Simulation summary

AlB₃N₄ (Pm), under uniaxial strain of +2% in the [100] direction, other dimensions fixed
functional: GFN1-xTB (tight binding)
remark: doubtful
hole eff. mass (directional harmonic avg.): 1.287 m0

RuNiCuAl (P4mm)
functional: RPBE
average volume per atom: 12.8 A^3/atom